compound  symmetry  system  method  calculated max. energy gap near E_F [eV]  calculated HOMO-LUMO energy gap ΔE_HL [eV]
Hf₉Se₂S₁₆  C2/m  pair in the middle configuration  DD-r²SCANH  2.144  2.144